Calculated properties

According to DFT (r2SCAN), Au6Rh3Ba14 [Cm, No. 8] has a Fermi-level DOS including spin-orbit effects of 0.63 per eV per atom.

At the DFT (r2SCAN) level, Sn8RhLa4 [Pmm2, No. 25] shows a Fermi-level DOS including spin-orbit effects of 0.50 per eV per atom.

According to DFT (r2SCAN), SnNi3Te5 [P2/m, No. 10] has a Fermi-level DOS including spin-orbit effects of 0.56 per eV per atom.

According to DFT (r2SCAN), Ir5RuB4 [C2/m, No. 12] has a Fermi-level DOS including spin-orbit effects of 0.30 per eV per atom and a cohesive energy with SOC of 6.53 eV atom⁻¹.

According to DFT (r2SCAN), Ba6RhPt2Ag [R3] has a Fermi-level DOS including spin-orbit effects of 0.62 per eV per atom.

According to DFT (r2SCAN), Zn3AuCa [Cmcm, No. 63] has a Fermi-level DOS including spin-orbit effects of 0.42 per eV per atom.

At the DFT (r2SCAN) level, Ru3FeHf4 [Pmmm, No. 47] shows a Fermi-level DOS including spin-orbit effects of 0.21 per eV per atom and a cohesive energy with SOC of 6.56 eV atom⁻¹.

According to DFT (r2SCAN), Rh6HfGe3P [P-6m2, No. 187] has a Fermi-level DOS including spin-orbit effects of 0.46 per eV per atom.

According to DFT (r2SCAN), SnCoY4 [C2/c, No. 15] has a Fermi-level DOS including spin-orbit effects of 0.62 per eV per atom.

At the DFT (r2SCAN) level, PtRhRu2La6 [R3, No. 146] shows a Fermi-level DOS including spin-orbit effects of 0.52 per eV per atom and a cohesive energy with SOC of 5.11 eV atom⁻¹.

According to DFT (r2SCAN), SrIr3Al2 [P6/mmm] has a Fermi-level DOS including spin-orbit effects of 0.63 per eV per atom.

At the r2SCAN+rVV10 level, Bi3InCa2 [C2/c, No. 15] shows a Fermi-level DOS including spin-orbit effects of 0.45 per eV per atom.

According to DFT (r2SCAN), AlPtNiMn [I-4m2, No. 119] has a Fermi-level DOS including spin-orbit effects of 0.32 per eV per atom and a cohesive energy with SOC of 4.84 eV atom⁻¹.

At the DFT (r2SCAN) level, FeNi3Ir2 [P-1] shows a Fermi-level DOS including spin-orbit effects of 1.09 per eV per atom and a cohesive energy with SOC of 5.22 eV atom⁻¹.

At the DFT (r2SCAN) level, Pd6Ce3Sb5 [Pmmn, No. 59] shows a Fermi-level DOS including spin-orbit effects of 0.56 per eV per atom.

According to DFT (r2SCAN), Ga5Au3Ca2 [Ibam, No. 72] has a Fermi-level DOS including spin-orbit effects of 0.38 per eV per atom.

According to DFT (r2SCAN), Ca6Si2Bi [Immm, No. 71] has a Fermi-level DOS including spin-orbit effects of 0.37 per eV per atom.

At the r2SCAN+rVV10 level, Cd4HgPo5 [R3m, No. 160] shows a Fermi-level DOS including spin-orbit effects of 0.00 per eV per atom.

According to DFT (r2SCAN), ZrHf3C2 [R-3m, No. 166] has a Fermi-level DOS including spin-orbit effects of 0.58 per eV per atom and a cohesive energy with SOC of 7.21 eV atom⁻¹.

At the DFT (r2SCAN) level, PtCa2 [Fm-3m, No. 225] shows a Fermi-level DOS including spin-orbit effects of 0.21 per eV per atom and a cohesive energy with SOC of 3.87 eV atom⁻¹.

At the r2SCAN+rVV10 level, La5SbTe5 [C2/m] shows a Fermi-level DOS including spin-orbit effects of 0.37 per eV per atom.

According to DFT (r2SCAN), SnNiLa [P-62m, No. 189] has a Fermi-level DOS including spin-orbit effects of 0.24 per eV per atom.

At the DFT (r2SCAN) level, Al3Ir2Ti [Pmc21, No. 26] shows a Fermi-level DOS including spin-orbit effects of 0.22 per eV per atom and a cohesive energy with SOC of 5.55 eV atom⁻¹.

At the r2SCAN+rVV10 level, AcSiBr [R-3m] shows a Fermi-level DOS including spin-orbit effects of 0.29 per eV per atom.

At the r2SCAN+rVV10 level, Rb2Tl2Br5 [Ima2] shows a Fermi-level DOS including spin-orbit effects of 0.12 per eV per atom.

At the DFT (r2SCAN) level, Pd9Zr2Te [P4/mmm, No. 123] shows a Fermi-level DOS including spin-orbit effects of 0.48 per eV per atom.

According to DFT (r2SCAN), Pt6Cu5Ge [Cmmm] has a Fermi-level DOS including spin-orbit effects of 0.36 per eV per atom.

According to DFT (r2SCAN), Pt5NiSb [P4/mmm, No. 123] has a Fermi-level DOS including spin-orbit effects of 0.65 per eV per atom.

According to DFT (r2SCAN), Cu2TlTeSe [I4mm, No. 107] has a Fermi-level DOS including spin-orbit effects of 0.28 per eV per atom.

According to DFT (r2SCAN), Al2RhTa3C [Fd-3m, No. 227] has a Fermi-level DOS including spin-orbit effects of 0.31 per eV per atom and a cohesive energy with SOC of 6.87 eV atom⁻¹.

According to DFT (r2SCAN), Zn11IrCa [C2/m, No. 12] has a Fermi-level DOS including spin-orbit effects of 0.36 per eV per atom and a cohesive energy with SOC of 2.11 eV atom⁻¹.

According to r2SCAN+rVV10, AuAsTe [Cm, No. 8] has a Fermi-level DOS including spin-orbit effects of 0.25 per eV per atom.